clean Si(001)-2×1, with its top layer of As, neutral Sn atom on Si's site, 2.36 nm² cell by ωB97M-V//r2SCAN+rVV10 (remark: r2SCAN+rVV10 missed its lab check) -> second-layer (first subsurface layer) segregation energy, referenced to the ninth layer, negative if favourable -0.44 eV, E$_{seg}$(9→3), inter-row site, negative = favourable -0.41 eV, E$_{seg}$, 9th → 4th layer, between dimer rows (negative if favorable) -0.29 eV, segregation energy from the ninth to the fourth atomic layer (under a dimer row), negative if favourable 0.23 eV, segregation energy from layer 9 to layer 6, negative if favorable -0.01 eV